| Crystal | Symmetry | Case | Theory | Remark | Result |
|---|---|---|---|---|---|
| Ge2Si | P2_1 | neutral lithium interstitial, 24-atom cell, Si-rich growth conditions | optB88-vdW | doubtful: it includes the strain energy of another functional's geometry | defect formation energy 0.5 eV |
| HfNi6Zn | P-6m2 | - | DFT (r2SCAN) | - | net moment 0.1 μB per atom |
| Ni | R-3m | neutral nickel self-interstitial, 27-atom host supercell, chemical potentials taken from the elemental phases | PET-OMat-S (machine-learned potential) | - | defect formation energy 4.7 eV |
| Zr2Sn3S3Se7 | Cm | 2D form, 2L | DFT (LDA) | doubtful | work function 6.2 eV |